Calculated properties

crystal; space group; system; theory; remark; result
α-quartz GeO2; P3121; interstitial H next to interstitial H, charge +1, spin 1/2, about C1 symmetry, nucleus: O with 2 Ge at 1.73 to 1.74 Å, 1.74 Å from the atom with the most spin; r2SCAN on HSE06 geometries; this charge is never the stable one; "quadrupole coupling eQVzz/h of ¹⁷O -8.16 MHz; net spin on the atom (in its Voronoi cell) 0.049 electrons"
Si-O bond-breaking step in wet etching of SiO2 (modeled by the SiF3-OSiH3 cluster) by liquid water; -; 4 additional explicit water molecules, pure water, associative pathway, not the lowest one found; ωB97M-V/SMD//B3LYP-D4; this method missed its lab check; Gibbs energy barrier at 25 °C (largest rise from the reactants or any minimum reached first) 33.4 kJ/mol
CdTe; F-43m; in shear on (110) along [1-10], other stresses relaxed; r²SCAN; -; "distance between the Cd-Te neighbours that the load stretches most (at 38.5% shear strain) 2.865 Å; distance between the Cd-Te neighbours that the load stretches most (at 42% shear strain) 2.873 Å; distance between the Cd-Te neighbours that the load stretches most (at 45.5% shear strain) 2.882 Å"
wurtzite CdS (P63mc) with Ga on 1.39% of the Cd sites (2.8×10²⁰ cm⁻³); -; periodic array of neutral dopants, at the undoped r2SCAN+rVV10 lattice; r²SCAN; not checked against measurements; change from spin-orbit coupling in the Fermi level's depth in the band (undoped host with as many electrons in rigid bands) -0.001 eV